First-principles data

compound	space group	case	functional	remark	result
KMgPCl6	P312	+3.6% biaxial strain in the (10-10) plane, other dimensions held	DFT (PBEsol)	without LO-TO splitting	highest zone-center phonon 362 cm⁻¹
rhombohedral Sr2CuZn	R3m, No. 160	under uniaxial strain of +3.6% in the [11-20] direction, other dimensions fixed	HSEsol	-	density of states within about 0.2 eV of the Fermi level 0.591 states/eV per atom; mean Fermi velocity 5.808 10⁵ m/s
rhombohedral In4NP2As	R3m, No. 160	6 GPa	r2SCAN meta-GGA	-	density of states within about 0.2 eV of the Fermi level 0.063 states/eV per atom
Pt3Al	I4/mcm	-	HISS	-	volume 14.5 Å³ per atom